Calculated properties

ordered Sr0.5Ca0.5AlSiO4F (C2) was studied in PBEsol+D3, where its average volume per atom equals 11.0 Å^3/atom. Within DFT (r2SCAN), W3ZrTi2N6 (P4/mmm) is found to have an average volume per atom of 10.2 Å^3/atom.